Computed values

Calculations on Zn₂CuBa (R-3m, No. 166) with DFT (r2SCAN) yield a ΔHf of -0.2 eV per atom.
Calculations on an Al_Zn center in ZnPdLa₂ (P2₁/m, No. 11) (1 in 8) with DFT-PBEsol yield an electronic density of states near the Fermi level (within about 0.4 eV) of 0.994 states/eV per atom.
With AM05, we obtain for a neutral V_Al center in AlRhRuSi (F-43m, No. 216) (32-atom cell, from the pure elements) (remark: doubtful: it includes the strain energy of another functional's geometry) a formation energy of 1.1 eV.
With DFT (r2SCAN), we obtain for Cr9Li2Si16 (C2) (middle pair) a unit cell dimension a of 13.26 Å, a unit cell dimension b of 7.638 Å, a c lattice constant of 7.665 Å and a d_min(Li–Li) of 3.066 Å.
With hybrid DFT (HSE06), we obtain for a neutral Si vacancy (next to 5 Si, 1 Ti and 4 V) in TiV2Si6 (C222) (36-atom cell, from the pure elements) (remark: doubtful: it includes the strain energy of another functional's geometry) a formation energy of 3.1 eV.
Calculations on CoCd₃O₄ (Pm-3m, No. 221) with DFT-PBEsol (remark: not the ground state) yield a bulk modulus B of 156 GPa.
Calculations on Zn₃Au₄Ti (P4/mmm, No. 123) with optB88-vdW yield an electronic density of states near the Fermi level (within about 0.4 eV) of 0.496 states/eV per atom.
Calculations on Al₅Co₂Ru₃ (P2/m, No. 10) with DFT (r2SCAN) yield a mean nearest-neighbour (NN) distance of ruthenium for a coordination number of 8 of 2.550 Å.